Task: estimate the PBEsol result for SSeZn2 (Pmn2_1, No. 31).
Answer: relative energy E_rel (reference: Pm ordering) -2.016 meV/atom

Q: What does PET-OMat-S (machine-learned potential) give for Al3GaGe4Se4 (C2/m, No. 12) (remark: doubtful: it includes the strain energy of another functional's geometry)?
A: The relative energy E_rel (reference: Pm ordering) is -7.097 meV/atom.